compound, symmetry, theory, result
Ir2InB2, Fddd, DFT-r2SCAN, absolute value of eQV_zz/h at the boron nucleus 2.07 MHz; B NQR frequency ν_NQR (highest line) 1.14 MHz
Hf2RuPdSb2, "I-42d, #122", DFT-r2SCAN, absolute value of eQV_zz/h at the ruthenium nucleus 4.83 MHz; Ru NQR frequency ν_NQR (highest line) 1.45 MHz; electric field gradient Vzz at Sb -6.19 ×10²¹ V/m²; asymmetry parameter of the electric field gradient at Sb 0.83; absolute value of eQV_zz/h at the antimony nucleus 81.3 MHz; Sb NQR frequency ν_NQR (highest line) 22.1 MHz
SrMgAg2Zn2, P-3m1, DFT-r2SCAN, absolute value of eQV_zz/h at the magnesium nucleus 3.62 MHz; Mg NQR frequency ν_NQR (highest line) 1.08 MHz; electric field gradient Vzz at Ag 6.59 ×10²¹ V/m²; asymmetry parameter of the electric field gradient at Ag 0.00; electric field gradient Vzz at Zn 4.56 ×10²¹ V/m²; asymmetry parameter of the electric field gradient at Zn 0.00
Pd5AlGe, "P4/mmm, #123", DFT-r2SCAN, absolute value of eQV_zz/h at the germanium nucleus 5.20 MHz; Ge NQR frequency ν_NQR (highest line) 0.867 MHz